DFT results

When ScCu2 (#139) is calculated with HSEsol, the formation energy is -0.26 eV per atom.

We ran PBE+D3 on K4Ge(P2S6)2 (#15) and found that its formation energy is -0.71 eV per atom.

When BaFe2Se3 (#62) is calculated with HSE06+D3, the formation energy is -1.19 eV per atom.

We ran RPBE on tetragonal barium tungsten oxide and found that its formation energy is -2.58 eV per atom. As measured, it has a formation enthalpy of -402 kcal/mol (298 K).

We ran LAK on TiOCl (titanium(III) oxide chloride) (#59) and found that its formation energy is -2.69 eV per atom. In experiments on it, the formation enthalpy is -761.5 kJ/mol (FeOCl type, 298 K).

When monoclinic ZrO2 (P21/c) is calculated with PBE+D3, the formation energy is -3.48 eV per atom. Experiment gives it a formation enthalpy of -258.5 kcal/mol, or -3.737 eV/atom (monoclinic, 298 K).

We ran optB88-vdW on Dy2O3 (dysprosium sesquioxide) (#206) and found that its formation energy is -3.86 eV per atom. In the lab, it shows a formation enthalpy of -1860 kJ/mol.

We ran PBEsol on columbite-(Mn) (manganese(II) niobate) and found that its formation energy is -2.45 eV per atom.